Calculated properties

SmLaN2 (space group P4/mmm) / HSE06 (remark: doubtful: the cells may be in different spin or electronic states, so their differences needn't come from the stated change) / mixing enthalpy with respect to Fm-3m SmN and Fm-3m LaN 12.79 meV per atom